Computed values

At the PBE+D3 level, cubic ordered Ba0.5Sr0.5Cd [Fm-3m] shows a formation energy of -0.31 eV/atom.